Calculated properties

HfZrCN (No. 160), (11-20) slab, d_slab = 8.1 Å by PBEsol → mean distance to the nearest neighbour 2.184 Å, distance between the film's outermost nuclei 6.457 Å, shortest distance between two atoms 2.118 Å
Ba2LaTaO6 (C2/m), neutral Ta interstitial, 30-atom cell by PBEsol (remark: doubtful) → net spin moment of the cell 3.001 μB, largest spin moment on one atom 1.377 μB
eskolaite (Cr2O3) by PBE+U → largest spin moment on one atom 2.880 μB; vs expt.: ordered moment 2.76 μB (corundum, for Cr, extrapolated to 0 K)
ordered In0.75Ga0.25P (No. 1) by PBE → lattice constant a 4.122 Å, lattice constant b 7.150 Å, lattice constant c 7.932 Å, density 4.469 g/cm³, mean distance to the nearest neighbour 2.485 Å, mean distance from Ga to its 4 nearest neighbours 2.442 Å
LuGa3, (111) film, about 10 Å thick, with In for the outermost Ga by PBE+D3(BJ) → work function 4.08 eV
ScInGa2Al4P8 (No. 6) by PBEsol → volume 21.5 Å³/atom
MoSeS (Pm), sheet, 1 layer by HSE06@PBE → ionization energy 5.68 eV
TiSnS4 (P-3m1), neutral S vacancy (next to 3 Ti), under -1.2% of biaxial strain in the (0001) plane, 24-atom cell by HSE06 → calculated widest gap near the Fermi level 0.372 eV, calculated gap between filled and empty levels 0.000 eV, net spin moment of the cell 2 μB, largest spin moment on one atom 0.631 μB
covellite CuS, sulfur-site selenium (SeS) (5-fold site), substituted fraction x = 1/18 by MACE-MPA-0 (machine-learned potential) → substitution energy 0.38 eV
ordered Ge0.75Si0.25 (No. 44), neutral silicon antisite on the germanium site (SiGe) (next to 2 Ge and 2 Si), 32 atoms per supercell by HSEsol → calculated widest gap near the Fermi level 0.693 eV, calculated gap between filled and empty levels 0.693 eV
AlB2-type YSi2, silicon-site gallium (GaSi), substituted fraction x = 1/16 by PBEsol → lattice constant a 4.088 Å, lattice constant c 3.883 Å, mean distance from the doped site to its 3 nearest neighbours 2.413 Å, change in volume per atom 0.526 %
MgZn5Se6 (No. 25), neutral zinc monovacancy (VZn) (site 2 of 3), 24 atoms per supercell by r2SCAN → mean outward shift of the defect site's first shell of neighbours -0.097 Å, largest shift of a host atom 0.175 Å
Si9C (R3m), (11-20) surface, 3.7 Å film by PBEsol → calculated band gap 0.63 eV
RuCuAl4 (No. 97) by PET-OMat-S (machine-learned potential) (remark: without LO-TO splitting) → highest zone-center phonon frequency 364 cm-1
PtTe2 (P-3m1), (10-10) surface, 3.5 Å film by r2SCAN+SOC (remark: doubtful: it includes the strain energy of another functional's geometry) → surface energy 0.28 J/m2
SnSb2Te4 (R-3m), sheet, 2 layers by PBE → electron affinity 4.29 eV